Computed values

LaMoO4Cl (Pc) by r2SCAN => formation energy from the elements -2.78 eV per atom